Computed values

Compound & Space group & System & Method & Remark & Substitution energy [eV] \\
\hline
H4INaO2 & P-1 & I-site Cl (Cl_I), 1-in-6 replacement & PET-OMat-S (machine-learned potential) & - & -0.88 \\
Bi2O6PdSr & R3 & Pd-site Cu (Cu_Pd), 1-in-4 replacement & r²SCAN+D3(BJ)-ATM & doubtful: the cells may differ in a second way, such as a distortion that only some of them made, so their differences needn't come from the stated change & 0.17 \\
GaSe2TeY4 & P2/m & Ga-site Sn (Sn_Ga), 1-in-4 replacement & r²SCAN & - & -0.29 \\
SiTe2 & C2/c & B substituting for Si, 1 in 12 & BEEF-vdW & doubtful: it includes the strain energy of another functional's geometry & 1.53 \\
hexagonal LiO & P6_3/mmc & Li-site Fe (Fe_Li) (site 1 of 2), 1-in-36 replacement & GGA-PBEsol & - & 2.97 \\
3R-CuO2Sc & - & Sc-site Nb (Nb_Sc), 1-in-7 replacement & GGA-PBEsol & - & 4.31 \\
wurtzite GaAs & P63mc & Bi substituting for Ga, 1 in 18 & SevenNet-l3i5 (machine-learned potential) & - & 1.43 \\
Pb2SeTe & P2/m & Sb substituting for Se (site 2 of 2), 1 in 6 & PET-MAD-S 1.6 (machine-learned potential) & - & 1.24 \\
Zr4AuIn3 & P4/mmm & Ta substituting for Zr (next to 8 In and 4 Zr), 1 in 16 & r²SCAN & doubtful & 1.39 \\
FeSc6Zn5 & C2/m & Sc-site Lu (Lu_Sc) (next to 1 Fe, 6 Sc and 7 Zn), 1-in-12 replacement & r²SCAN & - & 0.16 \\
PdSe2 & Pbca & Lu substituting for Pd, 1 in 8 & r²SCAN-L & doubtful: it includes the strain energy of another functional's geometry & -2.71 \\
C15 Cr2Nb & Fd-3m & Nb-site Ag (Ag_Nb), 1-in-8 replacement & r²SCAN & - & 1.67 \\
Ca4Pd3Sb8 & P-4m2 & Pd-site Cd (Cd_Pd) (site 2 of 3), 1-in-6 replacement & r²SCAN & - & 1.12 \\
GaO6Sr2Ta & Fm-3m & O-site S (S_O), 1-in-18 replacement & SevenNet-0 (machine-learned potential) & doubtful: the cell's symmetry or starting geometry may have kept it from a lower structure & 3.64 \\
A15 IrNb3 & - & Ir-site Sn (Sn_Ir), 1-in-8 replacement & PET-OMAD-S (machine-learned potential) & - & 1.16 \\
As2O3 & C2 & As-site Ge (Ge_As), 1-in-12 replacement & SevenNet-l3i5 (machine-learned potential) & doubtful: it includes the strain energy of another functional's geometry & 0.17 \\
AsLa2Se & P4/mmm & Se-site P (P_Se), 1-in-8 replacement & r²SCAN & - & 0.74 \\
InLaMgZn2 & I-4m2 & In-site Pb (Pb_In), 1-in-5 replacement & r²SCAN+SOC & - & 0.10 \\
chalcopyrite CuAlS2 & I-42d & Pt substituting for Cu, 1 in 8 & HSE & doubtful: it includes the strain energy of another functional's geometry & 2.06 \\
Hg5SeTe5Zn & P1 & Te-site Sb (Sb_Te) (site 4 of 5), 1-in-15 replacement & r²SCAN+SOC & doubtful: it includes the strain energy of another functional's geometry & 0.95 \\
TiMo2S3Se3 & Cm & P substituting for S (next to 1 Mo and 2 Ti), 1 in 9 & HSE06+D3(BJ) & doubtful: it includes the strain energy of another functional's geometry & 2.31 \\
Sr2Ni4Ga3Sn & C222 & Al substituting for Ga (4-fold site), 1 in 9 & PET-OMAD-S (machine-learned potential) & - & -0.03 \\
AlBCu2S4 & I-4 & Al-site Sn (Sn_Al), 1-in-4 replacement & SevenNet-l3i5 (machine-learned potential) & - & 2.10 \\
CrIrMnSi & F-43m & Si-site As (As_Si), 1-in-8 replacement & PET-OMat-S (machine-learned potential) & - & 1.49 \\
CoCr2 & I4/mmm & Co-site Al (Al_Co), 1-in-9 replacement & PET-OMat-S (machine-learned potential) & - & 0.02 \\
NbS & P3m1 & S-site F (F_S), 1-in-18 replacement & r²SCAN & - & -0.02 \\
CdMgSe4Zn2 & Cm & Se-site As (As_Se) (next to 1 Cd, 1 Mg and 2 Zn), 1-in-16 replacement & r²SCAN+rVV10 & doubtful: it includes the strain energy of another functional's geometry & 2.52 \\
AuIrRhZn3Zr3 & P3 & Ir-site Fe (Fe_Ir), 1-in-6 replacement & GGA-PBEsol & - & 1.42 \\
Mg6IrBi2 & P31m & Ag substituting for Ir, 1 in 6 & r²SCAN & doubtful & 0.73 \\
Nb5Si3 & Fmmm & Nb-site Mg (Mg_Nb) (11-fold site), 1-in-20 replacement & r²SCAN & doubtful & 1.72 \\
Bi3AsSe3 & P21/m & Te substituting for Se (site 1 of 3), 1 in 12 & r²SCAN & doubtful: the cells may differ in a second way, such as a distortion that only some of them made, so their differences needn't come from the stated change & 0.29 \\
Ca2Nb2O7 & Fd-3m & Te substituting for Ca, 1 in 8 & r²SCAN & - & 7.33 \\